Simulation summary

We ran SOGGA on Mn3 Na1 O6 in C2/m, monoclinic and found that its maximum atom-resolved spin moment is 2.521 μ_B.